1. beta-gallium(III) oxide, point defect Cu_Ga, charge 0, spin 1, on the Ga site with 6 O at a mean 2.00 Å, about Cs symmetry, nucleus: Ga with 4 O at 1.83 to 1.87 Å, 3.28 Å from the atom with the most spin: r²SCAN on HSE06 geometries quadrupole coupling eQVzz/h of ⁶⁹Ga 15.2 MHz, net spin on the atom (in its Voronoi cell) 0.000 electrons
2. wurtzite gallium(III) nitride [P63mc, No. 186], point defect V_N, charge +2, spin 1/2, about C3v symmetry, nucleus: Ga with 3 N at 1.89 to 1.90 Å, with the most spin, mean of 3 alike: r²SCAN on HSE06 geometries (remark: this charge is never the stable one) quadrupole coupling eQVzz/h of ⁶⁹Ga 80.8 MHz, net spin on the atom (in its Voronoi cell) 0.154 electrons
3. indium gallium zinc oxide (InGaZnO4) [P2/m], Tc atom occupying a Ga lattice site, Ga and Zn ordered in rows, charge +2, spin 1, about Cs symmetry, nucleus: Ga with 4 O at 1.85 to 1.90 Å, 3.26 Å from the atom with the most spin: PBEsol on HSE06 geometries quadrupole coupling eQVzz/h of ⁶⁹Ga 9.50 MHz, net spin on the atom (in its Voronoi cell) 0.009 electrons